SnO2 (P42/mnm) with Se on 1.04% of the O sites (5.7×10²⁰ cm⁻³), periodic array of neutral dopants, at the undoped r2SCAN lattice, site symmetry m, no spin-orbit coupling / TASK on r²SCAN geometries (remark: not checked against measurements; another form is close in energy, and other methods may prefer it) / calculated mean energy of the second-lowest Se p level in the gap (above the valence band edge) 0.70 eV / calculated bottom of the second-lowest Se p level in the gap (above the valence band edge) 0.70 eV / calculated top of the second-lowest Se p level in the gap (above the valence band edge) 0.71 eV / filling of the second-lowest Se p level in the gap 100 % / share on Se of the second-lowest Se p level in the gap 47 %